Computed values

Formula  Functional  Remark  Energy of substitutional N relative to the lowest-energy N configuration there [eV]  Interstitial N energy relative to the most stable N site there [eV]
N diffusion along the Σ5 (001) twist grain boundary in fcc Ir  RPBE  the same calculation in r2SCAN missed its lab check  0.87  0.00